Simulation summary

Si0.5Ge0.5(100) surface with OH bound to the Si atom and H to the Ge atom of each dimer, on alternating sides of the row, Cl atom (in ClMoO2; bonded to Mo) of the adsorbed product of the step O-H* + MoO2Cl2 → O-MoO2Cl* + HCl, adsorbed at an areal density of 0.82/nm²; HSE06 ΔSCF on r2SCAN+rVV10 geometries (remark: its lab check passed, but had no case like this; one random arrangement of the alloy; the product may have lower forms; less sure, as electrons probably drifted into a level that the hole pulls down); core-level Cl 2p3/2 binding energy (from the vacuum level of the adsorbate-free surface, calibrated to one measured line): 204.44 eV
the aqueous cleavage of the Si-Si bond of Si(OH)F-Si on an edge of a ten-atom cage cut from silicon and capped with H, as on a (100) face (a cluster model of silicon) by F⁻, 3 further explicit waters, etchant at 1 mol/L, associative path; LC-ωPBE-D3(BJ)/SMD//B3LYP-D4 (remark: this method missed its lab check; no saddle was found, so a constrained structure stands in for it); Gibbs energy of the second transition state relative to the separated reactants (Si-Si breaks, 25 °C): 51.4 kJ/mol